Computed values

r²SCAN run on TaTiIr10 [Pmmm, orthorhombic], -1% (001) biaxial strain finished: longest Ti–X distance (X = first-shell neighbor) = 2.753 Å, out-of-plane strain ε_⊥ for the (001) orientation = 0.875 %
PBEsol run on DyTi2InGa3 [Fmm2] finished: longest Ti–X distance (X = first-shell neighbor) = 2.857 Å
r²SCAN run on TiWAl6 [C2/m, monoclinic], +0.5% [100] uniaxial strain finished: longest Ti–X distance (X = first-shell neighbor) = 2.860 Å, avg. transverse strain ε_T = -0.092 %
r²SCAN run on Ti3CoPd2Ge3 [Amm2, orthorhombic], +0.5% (001) biaxial strain finished: longest Ti–X distance (X = first-shell neighbor) = 3.425 Å, out-of-plane strain ε_⊥ for the (001) orientation = -0.492 %
r²SCAN run on TiAlO3 [Pnma, orthorhombic], +1.5% (001) biaxial strain finished: longest Ti–X distance (X = first-shell neighbor) = 2.277 Å, out-of-plane strain ε_⊥ for the (001) orientation = -0.890 %
r²SCAN run on Hf3TiCr2Si4 [Amm2, orthorhombic], +1% [100] uniaxial strain finished: longest Ti–X distance (X = first-shell neighbor) = 2.679 Å, avg. transverse strain ε_T = -0.279 %
r²SCAN run on ordered Hf0.75Ti0.25O2 [Pmmm, orthorhombic], at 4.5 GPa finished: longest Ti–X distance (X = first-shell neighbor) = 2.124 Å, volumetric strain = -1.569 %
r²SCAN run on Ti4CoNi3Si4 [Pm, monoclinic], -4.5% [010] uniaxial strain finished: longest Ti–X distance (X = first-shell neighbor) = 2.963 Å, avg. transverse strain ε_T = 1.594 %
r²SCAN run on Ti5C2N3 [Immm, orthorhombic], -3% (001) biaxial strain finished: longest Ti–X distance (X = first-shell neighbor) = 2.150 Å, out-of-plane strain ε_⊥ for the (001) orientation = 1.736 %
PBEsol run on BST50 (BaSrTi2O6) [P4mm, tetragonal] (remark: doubtful) finished: longest Ti–X distance (X = first-shell neighbor) = 2.143 Å
r²SCAN run on Zr2Ti4GeAs2 [Amm2, orthorhombic], at 1.5 GPa finished: longest Ti–X distance (X = first-shell neighbor) = 3.164 Å, volumetric strain = -1.097 %
r²SCAN run on B19 TiPd [Pmma] finished: longest Ti–X distance (X = first-shell neighbor) = 3.027 Å
r²SCAN run on TiNb4N5 [C2/m, monoclinic], at 3 GPa finished: longest Ti–X distance (X = first-shell neighbor) = 2.110 Å, volumetric strain = -1.001 %
PBEsol run on BaPbTi2O6 [Amm2, orthorhombic], at 10 GPa finished: longest Ti–X distance (X = first-shell neighbor) = 2.000 Å, volumetric strain = -6.153 %
r²SCAN run on Ti3Ru3IrPt2Sn3 [Imm2, orthorhombic] finished: longest Ti–X distance (X = first-shell neighbor) = 2.951 Å
r²SCAN run on TiVGe4 [F222, orthorhombic], +0.8% (001) biaxial strain finished: longest Ti–X distance (X = first-shell neighbor) = 2.866 Å, out-of-plane strain ε_⊥ for the (001) orientation = -0.379 %
r²SCAN run on TiW2Al6 [C222, orthorhombic], at 6 GPa finished: longest Ti–X distance (X = first-shell neighbor) = 2.799 Å, volumetric strain = -3.751 %
r²SCAN run on ZrTiTa2N4 [Pmm2, orthorhombic], +2% (001) biaxial strain finished: longest Ti–X distance (X = first-shell neighbor) = 2.242 Å, out-of-plane strain ε_⊥ for the (001) orientation = -1.115 %
HSE06 run on TiSn3O8 [Immm, orthorhombic], -2% (001) biaxial strain finished: longest Ti–X distance (X = first-shell neighbor) = 1.955 Å, out-of-plane strain ε_⊥ for the (001) orientation = 0.802 %
r²SCAN run on Ti2CuAl [Pmmm, orthorhombic], at 12 GPa finished: longest Ti–X distance (X = first-shell neighbor) = 2.786 Å, volumetric strain = -7.684 %
r²SCAN run on Ti2NbSb [Ama2, orthorhombic], -1.5% (001) biaxial strain finished: longest Ti–X distance (X = first-shell neighbor) = 3.393 Å, out-of-plane strain ε_⊥ for the (001) orientation = 1.860 %
r²SCAN run on Hf2TiPd4P4 [Pm, monoclinic], -2.25% [001] uniaxial strain finished: longest Ti–X distance (X = first-shell neighbor) = 3.012 Å, avg. transverse strain ε_T = 0.790 %
HSE06+D3 run on Zr2TiPtS8 [P2/m, monoclinic], +1.2% [010] uniaxial strain finished: longest Ti–X distance (X = first-shell neighbor) = 2.458 Å, avg. transverse strain ε_T = -0.228 %
PBEsol run on CsUTiTe5 [Pmma, orthorhombic], +2.4% (001) biaxial strain finished: longest Ti–X distance (X = first-shell neighbor) = 3.106 Å, out-of-plane strain ε_⊥ for the (001) orientation = -1.085 %
r²SCAN run on ZrTiPd2Si4 [Pm, monoclinic], -1.5% (001) biaxial strain finished: longest Ti–X distance (X = first-shell neighbor) = 2.947 Å, out-of-plane strain ε_⊥ for the (001) orientation = 2.741 %
PBEsol run on TiMnPdCd [Pmmm], +0.75% biaxial strain in the (010) plane (remark: doubtful) finished: longest Ti–X distance (X = first-shell neighbor) = 2.921 Å, out-of-plane strain ε_⊥ for the (010) orientation = -0.904 %
r²SCAN run on Ti8SiGeC4S2 [Imm2, orthorhombic], at 4 GPa finished: longest Ti–X distance (X = first-shell neighbor) = 2.138 Å, volumetric strain = -2.146 %